DFT results

1. Hf2NbC3 (#164), (10-10) surface, t_film = 8.4 Å: HSE (remark: doubtful: it includes the strain energy of another functional's geometry) surface energy 3.77 J m⁻²
2. RhPt3In, (001) film, ~8 Å slab cut parallel to {110} of the tetragonal parent structure, with Al occupying the outermost In sites: GGA-PBEsol theoretical band gap 0.00 eV